Simulation summary

When a substitutional indium dopant complexed with a germanium vacancy in germanium (Ge) (ground-state structure at each charge state q) is calculated with hybrid DFT (HSE06) (remark: the spin is unsure), the trace of the relaxation volume tensor for q = -1, E_F at the VBM is -16.0 Å³, the charge-state -1 relaxation volume, Fermi level pinned to the conduction band edge is -24.1 Å³, the strain derivative of the defect formation energy, dE_f/dε, for biaxial tension in the (001) plane, q = -1, E_F at the VBM is 94 meV/%, the lowest slope of formation energy vs. tensile strain among defect orientations, uniaxial stress along [110], charge -1, Fermi level at the valence band maximum is -7 meV/% and the max. dE_f/dε over orientations (uniaxial stress ∥ [110], tensile ε > 0, q = -1, E_F = E_VBM) is 99 meV/%.

We ran PBEsol ΔSCF on r²SCAN+rVV10 geometries on a surface Al atom (bonded to 3 O, and to P of the adsorbate; 0.2 Å above the adsorbate-free surface's top heavy atom) beside intact adsorbed PCl3 on bare, unpassivated (0001) surface of the α polymorph of Al2O3 (adsorbed at an areal density of 0.73/nm²) (remark: its lab check passed, but had no case like this; at best metastable, as a reacted form is lower) and found that its Al 2p3/2 binding energy shift relative to the substrate peak is -0.15 eV.

We ran HSE06 on r²SCAN geometries on heavily magnesium-doped SiGe (F-43m, 1.5×10²¹ dopant atoms/cm³ on 6.25% of the germanium sites) (ordered alloy, neutral dopants in a periodic supercell, undoped r2SCAN lattice parameters, without SOC) (remark: not checked against measurements; its carriers are neither clearly free nor bound; the valence band edge is ill-defined) and found that its dopant-induced shift ΔE of the lowest-lying sublevel of the minority-spin valence-band edge is -0.644 eV, its lowest E_v sublevel spectral weight (minority spin) is 34 %, its energy shift on doping of the second-lowest component of the split valence band maximum in the minority-spin channel is 0.745 eV and its host VBM character of the second-lowest VBM-derived minority-spin level is 62 %.

When an O atom (bonded to 2 In and 2 Zn at 1.90 to 2.21 Å) in amorphous phase of In-Ga-Zn-O with 2:1:3 cation stoichiometry (melt-quench model no. 6, without defects) is calculated with r²SCAN with semicore states (remark: such values missed their lab check; a learned potential made the glass), the C_Q(¹⁷O) is 3.32 MHz.

We ran optB88-vdW//rev-vdW-DF2 on an adlayer of Me-amd on Al/Cu-terminated η2-CuAl(001) (axes b < c < a) (1.48 nm² cell, Me-amd: N,N'-dimethylacetamidinate) (remark: not checked against measurements) and found that its average formation energy per adsorbate at a coverage of 0.7 nm⁻², relative to gas-phase CH4, NH3 and H2 is 1.91 eV, its average formation energy per adsorbate at a coverage of 1.4 nm⁻², relative to gas-phase CH4, NH3 and H2 is 1.93 eV, its average formation energy per adsorbate at a coverage of 2.0 nm⁻², relative to gas-phase CH4, NH3 and H2 is 1.98 eV, its average formation energy per adsorbate at a coverage of 2.7 nm⁻², relative to gas-phase CH4, NH3 and H2 is 2.00 eV and its average formation energy per adsorbate at a coverage of 3.4 nm⁻², relative to gas-phase CH4, NH3 and H2 is 2.29 eV.

We ran r²SCAN+rVV10 on a free-standing (101) film of 6 cation layers cut from tetragonal (P42/nmc) ZrO2 (indexed on a 3.6 × 3.6 × 5.2 Å cell, bare, doped with 1 N for O and 1 F for O per 45 Å² cell, dopants in the second cation layer) (remark: not checked against measurements) and found that its mean number of cations bound to F is 3, its mean fluorine bond length ⟨d⟩ is 2.240 angstrom, its mean net atomic charge of F from Bader analysis is -0.82 e, its mean number of cations bound to N is 4, its mean nitrogen bond length ⟨d⟩ is 2.110 angstrom and its mean net atomic charge of N from Bader analysis is -1.66 e.

We ran harmonic transition-state theory on r²SCAN+rVV10//rev-vdW-DF2 on CH3CH2I* dissociation to CH2CH2I* + H* on CO/Mo(110) with 10.7 CO species/nm² (slab area 1.12 × 10⁻¹⁴ cm² per cell) (remark: the same calculation in rev-vdW-DF2 missed its lab check on clean surfaces' barriers; the barrier may be too high, as the path starts above the reactants' lowest state; further bonds break past the saddle) and found that its log10 of the rate constant of the forward reaction in s⁻¹ at 200 °C is 0.5, its log10 of the rate constant of the forward reaction in s⁻¹ at 300 °C is 2.6, its log10 of the rate constant of the forward reaction in s⁻¹ at 400 °C is 4.0, its log10 of the reverse rate constant in s⁻¹ at 300 °C, per site at unit coverages is 8.7 and its log10 of the reactive sticking probability at 300 °C, assuming no blocking by the layer is -9.2.

We ran HSE06+D3(BJ) on a near-interface oxygen vacancy in the a-Al2O3/SnO(001) stack (2.7 Å into the amorphous Al2O3 from interface 1, total charge 0, reaction: the O vacancy + H2 → 2 H on its cations) (remark: one path at one site in one model; not checked against measurements) and found that its E_IS − E(site⁰) − E(H2, gas) is -0.13 eV and its E_TS relative to neutral site + H2(g) is 0.35 eV.

When an O atom (bonded to 1 In and 3 Ga; to 2 In and 2 Ga without the defect; 3.79 Å from the defect) at an O vacancy (charge +2; the missing O was bonded to 2 In and 1 Ga; nearest metals In at 1.6 Å, Ga at 2.6 Å, In at 2.6 Å, Ga at 3.1 Å and Ga at 3.6 Å) in amorphous indium gallium oxide with an atomic In:Ga ratio of 1:2 is calculated with DFT (r2SCAN) (remark: such values missed their lab check; a learned potential made the glass; includes a lasting rearrangement of the glass), the C_Q(¹⁷O) is -3.29 MHz and the asymmetry η_Q of the quadrupole coupling tensor is 0.86.

When anatase TiO2 with 2 In for Ti and 1 Mo for Ti in 16 formula units (lowest arrangement found, stress-free, space group C2, the ideal anatase cell's axes a ≤ b) is calculated with DFT-PBEsol (remark: not checked against measurements), the cell length a is 3.798 angstrom, the lattice parameter b is 3.798 angstrom, the c is 9.829 angstrom, the unit-cell volume per formula unit (V/Z) is 35.44 Å³ and the maximum deviation from 90° of the angles between lattice vectors is 0.1 deg.

When a silicon dopant on a hafnium site complexed with a silicon dopant on a hafnium site in HZO (HfZrO4) in Pc (polar orthorhombic phase, Hf and Zr in alternate (001) planes, charge 0, C1 symmetry, local vibrational mode: the 2nd highest of 3 found about its light atoms, mainly a stretch of O-Si) is calculated with HSE06 at r²SCAN's lattice (remark: its lab check passed, but had no case like this; may lie within the host's longitudinal optical band), the harmonic frequency calculated in the 96-atom host supercell with one k-point is 815 1/cm.

When the ligand transfer F* + SiBr4 → Br* + SiFBr3, which hands Br to a top In atom (originally bonded to 3 O and 3 F) on bixbyite-structure In2O3(111) fluorinated to 3.4 F per nm² (periodic surface cell, 1.78 nm² in area) is calculated with r²SCAN+rVV10 (remark: not checked against measurements; the reagent may bind far more strongly at the surface's O), the energy of adsorption before the reaction step (negative if bound) is -1.01 eV.

When a Cl atom (in Cl2Hf; bonded to Hf, and to 2 Ti of the surface; one of 2 alike) of reacted HfCl4 (split into Cl2Hf (on Ti) and 2 × Cl (on Ti)) on bare Ti(0001) surface (adsorbed at an areal density of 0.84/nm²) is calculated with RPBE ΔSCF on r²SCAN+rVV10 geometries (remark: its lab check passed, but had no case like this; other products may be lower), the Cl 2p3/2 core-level binding energy relative to E_F (calibrated against one experimental peak) is 199.75 eV.

When an O atom (bonded to 1 In and 3 Zn; 2.59 Å from the defect) at an O vacancy with one H 3.4 Å away (charge -1; as H on metal; the missing O was bonded to 3 In and 1 Zn; the metals nearest to the vacant site are In at 1.7 Å, Zn at 2.0 Å, Zn at 2.2 Å, Zn at 2.7 Å and Zn at 3.0 Å) in amorphous indium zinc oxide with an atomic In:Zn ratio of 1:3 is calculated with HSE06 on r²SCAN geometries (remark: such values missed their lab check; a learned potential made the glass; it may ionize in a larger cell; metals trap two of the electrons, and in HSE06 such forms are almost never as stable as charge +1), the C_Q(¹⁷O) is 3.65 MHz.

We ran LAK on r²SCAN geometries on an In atom (with a share of the trapped electrons; neighbours O at 2.06, 2.14, 2.26 and 2.35 Å; nearest metal Ga at 2.60 Å; 3.8 Å from the defect) at interstitial H (charge -1; as a hydroxyl; nearest metals Zn at 2.3 Å, Zn at 2.4 Å, Zn at 2.6 Å, Ga at 2.8 Å and Ga at 3.5 Å) in amorphous phase of In-Ga-Zn-O with 1:2:1 cation stoichiometry (remark: such values missed their lab check, which had only other elements; a learned potential made the glass; metals trap two of the electrons, and in HSE06 such forms are almost never as stable as charge +1; includes a lasting rearrangement of the glass) and found that its ¹¹⁵In C_Q is -373 MHz and its asymmetry η_Q of the quadrupole coupling tensor is 0.58.

When an In atom (bonded to 5 O; to 6 O without the defect; 2.44 Å from the defect) at an O vacancy holding one H (charge +1; as H on metal; the missing O was bonded to 4 In; nearest metals In at 1.9 Å, In at 2.1 Å, In at 2.4 Å, In at 2.6 Å and In at 3.3 Å) in amorphous indium zinc oxide with an atomic In:Zn ratio of 2:1 is calculated with LAK on r²SCAN geometries (remark: such values missed their lab check, which had only other elements; a learned potential made the glass), the ¹¹⁵In C_Q is 257 MHz.